First-principles data

Ga-Zn-O in the amorphous phase (Ga:Zn at. ratio 1:5), Zn atom (bonded to 4 O at 1.92 to 2.02 Å), pristine, quenched model 3 by DFT (r2SCAN) (remark: such values missed their lab check; a learned potential made the glass) => ⁶⁷Zn quadrupolar coupling constant C_Q 19.5 MHz, electric field gradient asymmetry parameter 0.43
a-InGaZnO4 at a low density of 4.75 g/cm³, Zn atom (bonded to 4 O; 3.68 Å from the defect) at an O vacancy (charge +2; the missing O was bonded to 2 Ga and 2 Zn; nearest metals Ga at 1.7 Å, Zn at 2.1 Å, Ga at 2.5 Å, Zn at 2.7 Å and Ga at 3.1 Å) by HSE06 on r2SCAN geometries (remark: such values missed their lab check; a learned potential made the glass; includes a lasting rearrangement of the glass; the sign means little, as η is near 1) => ⁶⁷Zn quadrupolar coupling constant C_Q 15.9 MHz
a-InGaZnO (In:Ga:Zn = 1:3:6), Zn atom (bonded to 4 O at 2.00 to 2.19 Å), pristine, quenched model 5 by HSE06 on r2SCAN geometries (remark: such values missed their lab check; a learned potential made the glass) => ⁶⁷Zn quadrupolar coupling constant C_Q 19.3 MHz
In-Zn-O in the amorphous phase (In:Zn at. ratio 1:2), Zn atom (bonded to 4 O at 1.98 to 1.99 Å), pristine, quenched model 7 by DFT (r2SCAN) (remark: such values missed their lab check; a learned potential made the glass; the sign means little, as η is near 1) => ⁶⁷Zn quadrupolar coupling constant C_Q 11.7 MHz, electric field gradient asymmetry parameter 0.90
a-InGaZnO (In:Ga:Zn = 5:1:3), Zn atom (bonded to 5 O; 3.01 Å from the defect) at interstitial H (charge +1; as a hydroxyl; nearest metals Ga at 2.3 Å, In at 2.5 Å, Ga at 2.8 Å, In at 2.9 Å and Zn at 3.0 Å) by LAK on r2SCAN geometries (remark: such values missed their lab check; a learned potential made the glass; includes a lasting rearrangement of the glass) => ⁶⁷Zn quadrupolar coupling constant C_Q 12.4 MHz
In-Zn-O in the amorphous phase (In:Zn at. ratio 1:3), Zn atom (bonded to 4 O; 2.53 Å from the defect) at an O vacancy with one H 3.2 Å away (charge -1; as H on metal; the missing O was bonded to 4 Zn; the metals nearest to the vacant site are Zn at 1.5 Å, Zn at 1.6 Å, Zn at 2.0 Å, Zn at 2.7 Å and Zn at 3.2 Å) by HSE06 on r2SCAN geometries (remark: such values missed their lab check; a learned potential made the glass; it may ionize in a larger cell; metals trap two of the electrons, and in HSE06 such forms are almost never as stable as charge +1) => ⁶⁷Zn quadrupolar coupling constant C_Q 20.2 MHz
Ga-Zn-O in the amorphous phase (Ga:Zn at. ratio 1:2), Zn atom (bonded to 4 O at 1.87 to 2.16 Å), pristine, quenched model 4 by HSE06 on r2SCAN geometries (remark: such values missed their lab check; a learned potential made the glass) => ⁶⁷Zn quadrupolar coupling constant C_Q 29.3 MHz
In-Zn-O in the amorphous phase (In:Zn at. ratio 2:1), Zn atom (bonded to 4 O at 1.94 to 2.14 Å), pristine, quenched model 5 by DFT (r2SCAN) (remark: such values missed their lab check; a learned potential made the glass) => ⁶⁷Zn quadrupolar coupling constant C_Q 31.9 MHz, electric field gradient asymmetry parameter 0.69
In-Zn-O in the amorphous phase (In:Zn at. ratio 1:1), Zn atom (bonded to 3 O; to 4 O without the defect; 1.95 Å from the defect) at an O vacancy (charge 0; the missing O was bonded to 1 In and 3 Zn; nearest metals In at 1.5 Å, Zn at 1.9 Å, Zn at 2.2 Å, Zn at 2.9 Å and Zn at 3.3 Å) by HSE06 on r2SCAN geometries (remark: such values missed their lab check; a learned potential made the glass) => ⁶⁷Zn quadrupolar coupling constant C_Q -30.1 MHz
amorphous In-Ga-Zn oxide (In:Ga:Zn = 5:1:6), Zn atom (bonded to 4 O; 3.34 Å from the defect) at an O vacancy (charge 0; the missing O was bonded to 1 In and 2 Zn; nearest metals In at 1.3 Å, Zn at 1.7 Å, Zn at 2.7 Å, Zn at 2.8 Å and Zn at 3.2 Å) by HSE06 on r2SCAN geometries (remark: such values missed their lab check; a learned potential made the glass; includes a lasting rearrangement of the glass) => ⁶⁷Zn quadrupolar coupling constant C_Q 32.0 MHz
a-InGaZnO (In:Ga:Zn = 2:3:1), Zn atom (bonded to 4 O; 3.71 Å from the defect) at an O vacancy with one H 2.0 Å away (charge -1; as H on metal; the missing O was bonded to 1 In and 2 Ga; the metals nearest to the vacant site are In at 1.5 Å, Ga at 2.0 Å, Ga at 2.6 Å, Zn at 3.3 Å and Ga at 3.4 Å) by LAK on r2SCAN geometries (remark: such values missed their lab check; a learned potential made the glass; it may ionize in a larger cell; metals trap two of the electrons, and in HSE06 such forms are almost never as stable as charge +1) => ⁶⁷Zn quadrupolar coupling constant C_Q 19.7 MHz
amorphous Ga-Zn oxide (Ga:Zn = 2:1), Zn atom (bonded to 4 O; 4.00 Å from the defect) at an O vacancy with one H 2.3 Å away (charge -1; as H on metal; the missing O was bonded to 2 Ga and 1 Zn; the metals nearest to the vacant site are Zn at 1.2 Å, Ga at 1.7 Å, Ga at 2.5 Å, Ga at 3.0 Å and Ga at 3.1 Å) by LAK on r2SCAN geometries (remark: such values missed their lab check; a learned potential made the glass; metals trap two of the electrons) => ⁶⁷Zn quadrupolar coupling constant C_Q 52.5 MHz
amorphous In-Ga-Zn oxide (In:Ga:Zn = 1:4:1), Zn atom (neighbours O at 1.94, 2.01 and 2.03 Å; H at 1.62 Å; nearest metal Ga at 2.92 Å; 1.57 Å from the defect) at an O vacancy holding one H (charge +1; as H on metal; the missing O was bonded to 2 Ga and 1 Zn; nearest metals Zn at 1.6 Å, Ga at 1.7 Å, Ga at 3.1 Å, Ga at 3.1 Å and Ga at 3.3 Å) by DFT (r2SCAN) (remark: such values missed their lab check; a learned potential made the glass) => ⁶⁷Zn quadrupolar coupling constant C_Q 19.5 MHz, electric field gradient asymmetry parameter 0.41
amorphous In-Zn oxide (In:Zn = 1:5), Zn atom (bonded to 4 O; 3.09 Å from the defect) at an O vacancy holding two H (charge 0; as two H on metals; the missing O was bonded to 4 Zn; nearest metals Zn at 1.7 Å, Zn at 2.0 Å, Zn at 2.1 Å, Zn at 2.6 Å and In at 3.1 Å) by DFT (r2SCAN) (remark: such values missed their lab check; a learned potential made the glass) => ⁶⁷Zn quadrupolar coupling constant C_Q 18.1 MHz, electric field gradient asymmetry parameter 0.28
a-InGaZnO (In:Ga:Zn = 1:3:2), Zn atom (bonded to 4 O; 2.82 Å from the defect) at interstitial H (charge -1; as a hydroxyl; nearest metals Ga at 2.3 Å, Zn at 2.4 Å, Zn at 2.7 Å, In at 2.8 Å and Ga at 2.8 Å) by LAK on r2SCAN geometries (remark: such values missed their lab check; a learned potential made the glass; metals trap two of the electrons, and in HSE06 such forms are almost never as stable as charge +1; includes a lasting rearrangement of the glass) => ⁶⁷Zn quadrupolar coupling constant C_Q -21.1 MHz
amorphous Ga-Zn oxide (Ga:Zn = 1:1), Zn atom (bonded to 4 O; 2.43 Å from the defect) at interstitial H (charge -1; as a hydroxyl; nearest metals Zn at 2.4 Å, Ga at 2.5 Å, Ga at 2.6 Å, Zn at 2.7 Å and Ga at 3.0 Å) by LAK on r2SCAN geometries (remark: such values missed their lab check; a learned potential made the glass; metals trap two of the electrons; includes a lasting rearrangement of the glass) => ⁶⁷Zn quadrupolar coupling constant C_Q -22.6 MHz